{"formula": "(100) SrRh2Zn2 surface", "sg": "I4/mmm", "case": "6.4 Å thick film", "xc": "r2SCAN", "mean distance to the nearest neighbour [Å]": 2.592, "distance between the film's outermost nuclei [Å]": 4.301, "shortest distance between two atoms [Å]": 2.433}
{"formula": "RuPtNi2Al4", "sg": "P4mm", "case": "(110) surface, 4.2 Å film", "xc": "r2SCAN", "mean distance to the nearest neighbour [Å]": 2.472, "distance between the film's outermost nuclei [Å]": 2.234, "shortest distance between two atoms [Å]": 2.417}
{"formula": "Pd8CuIn2", "case": "(100) thin film, film thickness ~13 Å, plane indexed on the ordered lattice, Sn replacing the outermost In atoms", "xc": "PBEsol", "mean distance to the nearest neighbour [Å]": 2.655, "height between the outermost atoms [Å]": 12.18, "distance from a replaced site to the nearest atom of the rest of the film [Å]": 2.624}
{"formula": "(001) AgCuO2 surface", "sg": "P21/c", "case": "7.2 Å thick film", "xc": "PBEsol", "mean distance to the nearest neighbour [Å]": 1.902, "distance between the film's outermost nuclei [Å]": 6.073, "shortest distance between two atoms [Å]": 1.807}
{"formula": "Cr3CAs", "sg": "Cmcm", "case": "(110) surface, 5.6 Å film", "xc": "r2SCAN", "remark": "not the ground state; doubtful", "mean distance to the nearest neighbour [Å]": 2.048, "distance between the film's outermost nuclei [Å]": 5.431, "shortest distance between two atoms [Å]": 1.883}
{"formula": "CrAlSe3", "sg": "Cmc21", "case": "sheet, 1 layer", "xc": "r2SCAN+rVV10", "mean distance to the nearest neighbour [Å]": 2.402, "height between the outermost atoms [Å]": 7.110, "lattice constant a [Å]": 3.764, "lattice constant b [Å]": 6.142}
{"formula": "(001) BaSnS3 surface", "sg": "Pnma", "case": "14.5 Å thick film", "xc": "HSE06", "mean distance to the nearest neighbour [Å]": 2.632, "distance between the film's outermost nuclei [Å]": 13.33, "shortest distance between two atoms [Å]": 2.407}
{"formula": "(10-10) Mg2RuGa surface", "sg": "P63/mmc", "case": "3.7 Å thick film", "xc": "r2SCAN", "mean distance to the nearest neighbour [Å]": 2.474, "distance between the film's outermost nuclei [Å]": 2.839, "shortest distance between two atoms [Å]": 2.333}
{"formula": "(001) RhGa4 surface", "sg": "P-421c", "case": "9.7 Å thick film", "xc": "r2SCAN", "mean distance to the nearest neighbour [Å]": 2.507, "distance between the film's outermost nuclei [Å]": 8.657, "shortest distance between two atoms [Å]": 2.472}
{"formula": "(10-10) Y3RhAl3Sn2 surface", "sg": "P-62m", "case": "12.4 Å thick film", "xc": "r2SCAN", "mean distance to the nearest neighbour [Å]": 2.778, "distance between the film's outermost nuclei [Å]": 10.92, "shortest distance between two atoms [Å]": 2.627}
{"formula": "(001) BaPtGa surface", "sg": "P213", "case": "3.4 Å thick film", "xc": "r2SCAN", "mean distance to the nearest neighbour [Å]": 2.598, "distance between the film's outermost nuclei [Å]": 2.050, "shortest distance between two atoms [Å]": 2.402}
{"formula": "(10-11) Co2NiCu2 surface", "sg": "R-3m", "case": "4.3 Å thick film", "xc": "r2SCAN", "mean distance to the nearest neighbour [Å]": 2.399, "distance between the film's outermost nuclei [Å]": 3.353, "shortest distance between two atoms [Å]": 2.365}
{"formula": "BiSb3Se4Te2", "sg": "Cm", "case": "sheet, 3 layers", "xc": "r2SCAN+D3(BJ)", "mean distance to the nearest neighbour [Å]": 2.825, "height between the outermost atoms [Å]": 27.14, "mean spacing of the layers [Å]": 9.956}
{"formula": "MgPtIn", "sg": "I4mm", "case": "(100) surface, 5.2 Å film", "xc": "r2SCAN", "mean distance to the nearest neighbour [Å]": 2.710, "distance between the film's outermost nuclei [Å]": 3.980, "shortest distance between two atoms [Å]": 2.667}
{"formula": "(010) HgZn2SSe2 surface", "sg": "Imm2", "case": "8.1 Å thick film", "xc": "HSE06", "mean distance to the nearest neighbour [Å]": 2.402, "distance between the film's outermost nuclei [Å]": 6.549, "shortest distance between two atoms [Å]": 2.319}
{"formula": "(110) Ti5Ni3 surface", "sg": "P4/mmm", "case": "6.3 Å thick film", "xc": "r2SCAN", "mean distance to the nearest neighbour [Å]": 2.486, "distance between the film's outermost nuclei [Å]": 4.490, "shortest distance between two atoms [Å]": 2.400}